Computed values

wurtzite GaN (P63mc), Cd on Ga's site next to Cd on Ga's site, charge +1, spin 3/2, about C1 symmetry, nucleus: Cd with 4 N at 2.11 to 2.19 Å, part of the defect, 2.14 Å from the atom with the most spin
functional: HSE06 hybrid DFT
remark: the isotropic part lacks core polarization
principal ¹¹¹Cd hyperfine value (smallest in size): 258 MHz
principal ¹¹¹Cd hyperfine value (middle in size): 276 MHz
principal ¹¹¹Cd hyperfine value (largest in size): 299 MHz

zinc-blende GaP (F-43m), Cd on Ga's site next to Cd on Ga's site, charge -1, spin 1/2, about C2v symmetry, nucleus: Cd with 4 P at 2.48 to 2.52 Å, part of the defect, 2.52 Å from the atom with the most spin, mean of 2 alike
functional: HSE06 hybrid DFT
remark: the isotropic part lacks core polarization
principal ¹¹¹Cd hyperfine value (smallest in size): 81.8 MHz
principal ¹¹¹Cd hyperfine value (middle in size): 155 MHz
principal ¹¹¹Cd hyperfine value (largest in size): 169 MHz